Calculated properties

Q: What does r²SCAN give for NaTlBeF4 in I-4?
A: The density is 4.53 g/cm³.

Q: What does r2SCAN+rVV10 give for CuBa2O2Cl in R-3m?
A: The density is 4.56 g/cm³, the energy above competing phases is -11 meV/atom and the cohesive energy is 4.98 eV/atom.